Sn3SiS6 [R3, No. 146] by LDA (remark: doubtful: it includes the strain energy of another functional's geometry) -> energy of mixing from Si2S3 and Sn2S3 in the R-3 structure -51.12 meV/atom